NaPt3B in P6/mmm, r2SCAN structure / DFT-PBEsol / resistivity–mean free path product for transport along a, constant-λ approximation 13.6 ×10⁻¹⁶ Ω m² / ρλ along the c axis at constant λ 11.9 ×10⁻¹⁶ Ω m² / resistivity-mean free path product ρλ in the constant-λ approximation (from the orientationally averaged conductivity) 13.0 ×10⁻¹⁶ Ω m²
bare Cu(111) versus amorphous Si3N4 with surface densities of 4.3 nm⁻² NH2 and 4.3 nm⁻² NH, initial uptake of tetrakis(tert-butoxo)hafnium after the inhibitor pyridine (100 Pa; a layer with a one-molecule gap in each cell wherever it stays), p_precursor = 10 Pa / transition-state theory on r²SCAN+rVV10 (no better than guessing on published processes) (remark: this method missed its lab check on sticking probabilities; first steps on ideal surfaces, not a film's selectivity; one patch of a glass that a learned potential made; the slab has a lower form; this approach missed its lab check on selectivity; uptake on Cu(111) is rough) / decadic logarithm of the uptake rate ratio r(Cu(111))/r(Si3N4) at 150 °C -17.1 / decadic logarithm of the uptake rate ratio r(Cu(111))/r(Si3N4) at 250 °C -14.3
vacancy of B in free-standing monolayer h-BN / DFT-HSE06 (remark: may be a broken-symmetry spin state; such sites, shapes and spins missed their lab check) / N_↑ − N_↓ (q = 0) 1 μB
the reaction CH3NCH2* → CH3NCH* + H* on Mo/Si-terminated tetragonal MoSi2(110) / harmonic transition-state theory on rev-vdW-DF2 (remark: this method missed its lab check on barriers) / log10(k_f/s⁻¹) at 200 °C 8.3 / log10(k_f/s⁻¹) at 300 °C 9.2 / log10(k_f/s⁻¹) at 400 °C 9.8 / log10 of the site-normalized backward rate constant in s⁻¹ at unit coverages, 300 °C 7.0 / log10 of the probability of reaction per surface impingement from the gas at 300 °C 0.0
Y/Nb-codoped HfO2 in the antipolar Pbca phase, 6.25 cation% Y and 6.25 cation% Nb, zero stress, one Hf28Y2Nb2O64 special quasirandom structure (SQS) / DFT-r2SCAN (remark: not checked against measurements) / shortest axis of the pseudocubic unit cell 5.018 Å / intermediate pseudo-cubic cell parameter 5.075 Å / long-axis lattice parameter of the pseudocubic cell 5.236 Å
amorphous InZnO_x (In/Zn = 5/1), O atom (bonded to 4 In at 2.12 to 2.22 Å), defect-free, melt-quenched sample 1 / r²SCAN with semicore states (remark: such values missed their lab check; a learned potential made the glass) / C_Q (e²qQ/h) of ¹⁷O 0.75 MHz
hydroxylated α-Al2O3(0001), with 15.3 bridging OH per nm², reaction O-H* + AlMe2(OiPr) → O-AlMe2* + iPrOH (first ligand exchange), cell area 1.37 nm² / r²SCAN+rVV10 / length of the new aluminum–oxygen bond in the reaction product 1.77 Å
amorphous-phase InGaZnO4, O atom (neighbours Ga at 1.82 Å (which has 4 O), Ga at 1.84 Å (4 O), Ga at 2.01 Å (5 O); 2.35 Å from the defect) at interstitial H (charge -1; as H on metal; nearest metals In at 1.7 Å, Ga at 1.9 Å, Ga at 2.9 Å, In at 3.4 Å and In at 3.5 Å) / DFT-r2SCAN (remark: such values missed their lab check; a learned potential made the glass; usually not the lowest form at this charge) / C_Q (e²qQ/h) of ¹⁷O 5.03 MHz / electric field gradient asymmetry parameter 0.63
conversion of [TaO(OH)3(H2O)2] to [Ta(CH4N2O)(OH)5] in water with uptake of CH4N2O and release of H2O, ligand, in any protonation state: urea / PBE0-D3(BJ)/SMD//B3LYP-D4 with no outer waters (remark: not checked against measurements, and ωB97M-V/SMD's mean absolute error on binding constants is 8.1 log units) / log K at 25 °C 2.3
B3 AlSb, Sb vacancy, +3 charge state, 1 × 10²⁰ defects per cm³, at 300 K within the relaxation time approximation, excluding scattering by free carriers / r²SCAN + T-matrix and Boltzmann transport (remark: this method missed its lab check on dopants that give free carriers; the defect's scattering is probably a little low; a lower structure may have been missed; this charge state may not be the stable one) / upper cutoff frequency for 50% of the cumulative phonon thermal conductivity 0.83 THz / phonon mean free path (MFP) at which cumulative κ reaches 50% of the total 360 nm
otherwise clean Si(001) 2×1 surface with one Ge atom in the nearest equivalent outermost-layer site not bonded to the site, reaction Cl* + H* → HCl(g) (recombinative desorption) at neighbouring atoms of two dimers in one row (Si-Cl and Si-H), 2.36 nm² supercell / HSE06-D3(BJ)//r²SCAN+rVV10 (remark: not checked against measurements) / energy of reaction to the separated products 2.52 eV
the gas-phase dissociative ionization e⁻ + MoCpMe(CO)3 → MoCp(CO)3 + CH3⁺ + 2 e⁻ / PBE0-D3(BJ)//ωB97X-D3(BJ) (remark: not checked against measurements) / thermodynamic energy threshold E_thr at 0 K 11.85 eV